First-principles data

At the DFT (LDA) level, orthorhombic ordered Hf₀.₂₅Zr₀.₅Ti₀.₂₅Si (space group Pmm2, No. 25) shows a d_max from Ti to its first coordination shell of 3.346 angstrom. At the DFT (LDA) level, C54 TiSi2 (space group Fddd) shows a d_max from Ti to its first coordination shell of 2.732 angstrom. At the DFT-PBEsol level, HfTi2VO8 (space group P2) (+1.6% biaxial strain in the (010) plane) shows a d_max from Ti to its first coordination shell of 2.117 angstrom and a strain perpendicular to the (010) plane of -1.603 %. At the DFT-r2SCAN level, Nb2Ti6Si7Ge (space group Pmmm) shows a d_max from Ti to its first coordination shell of 2.940 angstrom. At the DFT-PBEsol level, orthorhombic TiFeO₄ (space group C222, No. 21) (-1.5% uniaxial strain along [110]) shows a d_max from Ti to its first coordination shell of 1.996 angstrom and an average transverse strain of 0.620 %. At the DFT-PBE level, orthorhombic ordered Hf₀.₅Ti₀.₅Si (space group Pmc2₁, No. 26) shows a d_max from Ti to its first coordination shell of 2.817 angstrom. At the DFT-PBEsol level, orthorhombic HfTi₂Si₃ (space group Cmmm, No. 65) (at 8 GPa) shows a d_max from Ti to its first coordination shell of 2.775 angstrom and a (V − V_0)/V_0 of -5.221 %. At the DFT-PBEsol level, FeB-type titanium monosilicide (+1.6% uniaxial strain along [001]) shows a d_max from Ti to its first coordination shell of 2.755 angstrom and an average transverse strain of -0.336 %.